First-principles data

At the r2SCAN ΔSCF level, an O atom (bonded to 1 H at 1.01 Å, 1 Ti at 2.05 Å and 2 Hf at 2.33 to 2.34 Å; bonded to the added H; 2.2 Å into the monoclinic HfO2(010) from the electrode's outer plane) at H on O's site (2.0 Å into the monoclinic HfO2(010) from the electrode's outer plane) in a stack of monoclinic HfO2(010) between TiN(001) electrodes with 7.5 more O per nm² (remark: atoms' shifts narrowly missed their lab check; one small model of the interface; includes a wider rearrangement of the stack; atoms move off their sites; the oxide's binding energies are probably too high) shows a core-level O 1s binding energy (from the Fermi level, calibrated to one measured line) of 531.05 eV.
According to ωB97X-D3(BJ), the gas-phase protolysis W(CH3)5Cl + HCl → W(CH3)4Cl2 + CH4 has a W-Cl distance (new bond in the first product) of 2.30 Å, a W-Cl Mayer bond order (new bond in the first product) of 1.09, a Hirshfeld charge on the W in the first product of 0.61 e, a H-C distance (new bond in the second product) of 1.10 Å and a H-C Mayer bond order (new bond in the second product) of 1.00.
At the transition-state theory with Eckart tunneling on ωB97M-V//ωB97X-D3(BJ) level, the gas-phase protolysis Pt(acac)2 + H2O2 → Pt(acac)(OOH) + Hacac (Hacac: acetylacetone (enol), acac: acetylacetonate) (remark: this method missed its lab check on rates; in ωB97M-V at 300 °C it's limited by the products' separation, so only an upper bound; part of the path wasn't followed, so the barrier may be higher; a far lower saddle may exist; a second search found a slower path, over a saddle) shows a log10 of the reaction probability per collision (100 °C, high-pressure limit) of -15.9, a log10 of the reaction probability per collision (200 °C, high-pressure limit) of -12.0, a log10 of the reaction probability per collision (300 °C, high-pressure limit) of -9.6 and a log10 of the reaction probability per collision (400 °C, high-pressure limit) of -8.1.
At the PBEsol on HSE06 geometries level, Ta on Hf's site next to interstitial N in monoclinic HfO2 (space group P21/c) (charge +1, spin 1/2, about C1 symmetry, nucleus: O with 1 Ta at 2.00 Å and 2 Hf at 2.09 to 2.14 Å, 2.93 Å from the atom with the most spin) (remark: this charge is never the stable one) shows an isotropic ¹⁷O hyperfine coupling a of -4.56 MHz, an axial ¹⁷O hyperfine coupling b (A∥ = a + 2b) of -4.15 MHz and a net spin on the atom (in its Voronoi cell) of 0.023 electrons.
According to DFT-HSE06, an As dangling bond (backed by two Ga and one As) with Se in place of the As near the interface of Al2O3 on As-terminated GaAs(001) (in GaAs, 1.2 Å from the lower As-terminated GaAs(001)/Al₂O₃ interface (no. 2)) (remark: one site in one model) has a net spin moment (charge state -1) of 1 μB, a length of the Se atom's shortest bond, to Ga (charge state -1) of 2.440 Å, an intrinsic atomic orbital (IAO) charge of the Se atom (charge state -1) of -0.19 e and a largest Hirshfeld spin of one atom, on As (charge state -1) of 0.45 μB.
According to DFT-r2SCAN, diffusion of interstitial Ta in WC (space group P-6m2, hexagonal) has a Bader charge of Ta (at the transition state) of 1.24 e, a magnetic moment of Ta (at the transition state) of 0 μB, a relaxation volume (at the transition state) of 26.9 Å³, a shortest Ta-C distance (at the transition state) of 1.90 Å and a shortest Ta-W distance (at the transition state) of 2.24 Å.
According to transition-state theory with Eckart tunneling on ωB97M-V//ωB97X-D3(BJ), the gas-phase ligand exchange Ni(acac)2 + SiH3N(CH3)2 → Ni(N(CH3)2)(acac) + SiH3OC(CH3)(CHC(CH3)(O)) (acac: acetylacetonate) (remark: not checked against measurements; a ground state's spin is unsure; a far lower saddle may exist) has a log10 of the rate constant in cm³ molecule⁻¹ s⁻¹ (100 °C, high-pressure limit) of -26.3, a log10 of the rate constant in cm³ molecule⁻¹ s⁻¹ (200 °C, high-pressure limit) of -22.8, a log10 of the rate constant in cm³ molecule⁻¹ s⁻¹ (300 °C, high-pressure limit) of -21.5 and a log10 of the rate constant in cm³ molecule⁻¹ s⁻¹ (400 °C, high-pressure limit) of -20.8.
At the RPBE on rescaled PBEsol geometries level, atomic nitrogen adsorbed on the (111) surface of Co (space group Fm-3m, cubic) ((1×1) (332) vicinal, B step (close-packed, triangular microfacet), w = 11.3 Å, step-site N with 1 + 1 + 2 Co neighbours (terrace + edge + foot), N spacing along the step 7.3 Å) shows a magnetic moment of N of 0.1 μB.
According to transition-state theory on r2SCAN+rVV10, the W adatom on single-layer 1T-HfSe₂ (remark: this method missed its lab check on barriers; the prefactor is assumed, and may be tenfold off) has a rate per path of hopping in the easiest direction (25 °C) of 1.4e-05 s⁻¹, a rate per path of hopping in the easiest direction (100 °C) of 0.062 s⁻¹, a rate per path of hopping in the easiest direction (250 °C) of 960 s⁻¹ and a rate per path of hopping in the easiest direction (400 °C) of 210000 s⁻¹.
At the DFT-PBEsol level, the band of the symmetric Si-C stretch of CH3 bonded to Si (mixed with the Al-N stretch of N bonded to three Al and Si; skeletal bend at Al bonded to four N; the higher in wavenumber of 2 such; one mode per cell) at the reacting site after the step SiMe3(NMe2) → SiMe3* + NMe2* on AlN(10-10), clean surface (in-plane cell area of 0.9 nm²) (remark: the product may have lower forms; less sure, as it couples to atoms that were held) shows a harmonic wavenumber of 660 cm-1.
At the PW6B95-D3(BJ)//ωB97X-D3(BJ) level, the pre-reaction complex of the gas-phase ligand exchange Zr(CH₃)₃Cl + Al(CH₃)₃ → Zr(CH₃)₄ + Al(CH₃)₂Cl (spin multiplicity 1) (remark: not checked against measurements) shows an enthalpy at 298 K relative to the separated reactants of -80.9 kJ/mol.
At the HSE06 on r2SCAN geometries level, an O atom (bonded to 4 In; 2.46 Å from the defect) at an O vacancy (charge +2; the missing O was bonded to 3 In; nearest metals In at 2.3 Å, In at 2.5 Å, In at 2.8 Å, In at 3.2 Å and In at 3.2 Å) in amorphous In-Zn oxide (In:Zn = 5:1) (remark: such values missed their lab check; a learned potential made the glass) shows a quadrupole coupling C_Q of ¹⁷O of -2.96 MHz.
According to harmonic transition-state theory on r2SCAN+rVV10//rev-vdW-DF2, CH₃N(CH₂)CH₂* → CH₃N(CH)CH₂* + H* on the Al-terminated Ni₂Al₃(10-11) surface (remark: the same calculation in rev-vdW-DF2 missed its lab check on barriers) has a log10 of the forward rate constant in s⁻¹ (200 °C) of 1.1, a log10 of the forward rate constant in s⁻¹ (300 °C) of 3.4, a log10 of the forward rate constant in s⁻¹ (400 °C) of 5.0 and a log10 of the backward rate constant in s⁻¹ (300 °C, per site at unit coverages) of 4.3.
At the DFT-HSE06 level, Si on Zr's site next to Si on Zr's site in monoclinic ZrO2 (space group P21/c) (charge +1, spin 1/2, about C1 symmetry, nucleus: O with 2 Si at 1.66 to 1.88 Å and 1 Zr at 2.37 Å, 4.26 Å from the atom with the most spin) (remark: the sign means little, as η is near 1) shows a quadrupole coupling eQVzz/h of ¹⁷O of -4.26 MHz and a field-gradient asymmetry η of 0.93.
At the HSE06 on r2SCAN+rVV10 geometries level, wurtzite GaN co-doped with Mg (8.33% of cation sites) and Zr (8.33% of cation sites) ((0001) layer under equibiaxial strain of +2%, one Ga₄₀Mg₄Zr₄N₄₈ special quasi-random cell, domain-wall-free polarity inversion through the h-BN-like layered structure) shows a theoretical band gap (at the transition state) of 2.68 eV.
At the DFT-r2SCAN level, an O atom (bonded to 4 In; 3.72 Å from the defect) at an O vacancy (charge +2; the missing O was bonded to 1 In, 1 Ga and 1 Zn; nearest metals Zn at 1.8 Å, Ga at 2.0 Å, In at 2.6 Å, In at 3.3 Å and In at 3.4 Å) in In-Ga-Zn oxide (amorphous, 3:1:2 metal atomic ratio) (remark: such values missed their lab check; a learned potential made the glass; the structure isn't a minimum in HSE06) shows a quadrupole coupling C_Q of ¹⁷O of 5.08 MHz and a field-gradient asymmetry η of 0.07.